Ba₂Li₆In (P3̄m1), +1.5% [0001] uniaxial strain by PBEsol => volume 28 Å3/atom
A15 Mo3Ge (Pm-3n), at 1.5 GPa by LAK => electronic density of states near the Fermi level (within about 0.2 eV) 0.478 states/eV per atom
Ni₂Te₃ (R3̄m), at 4.5 GPa by rev-vdW-DF2 => volume 20 Å3/atom
AgInSn₅ (P4/mmm) by HSE06 => calculated bandgap 0.0 eV
SrCuSF (P4/nmm), -3.6% [001] uniaxial strain by MGGAC => absorption edge at α = 10 μm⁻¹ 3.455 eV, optical reflectance for 589 nm light 16.09 %, 589 nm refractive index 2.340, imaginary part of the refractive index at 589 nm 0.000, 193 nm refractive index 1.966, imaginary part of the refractive index at 193 nm 0.815
ordered Sn₀.₆₂₅Ge₀.₃₇₅O (P4mm), -0.75% (001) biaxial strain by HSE06@PBE => calculated smallest direct gap 1.327 eV
Co5Ni4 (I4/mmm), +2.25% shear strain between [001] and [110] by PBEsol+DMFT => largest long-lived d-shell local moment in the paramagnetic state 0.949 μ_B, largest instantaneous d-shell magnetic moment 1.653 μ_B, quasi-particle mass in units of the bare band mass 2.409
NiAs-type VS by PBEsol => electronic density of states near the Fermi level (within about 0.4 eV) 0.748 states/eV per atom, highest Gamma-point phonon wavenumber of the calculated cell 427.8 1/cm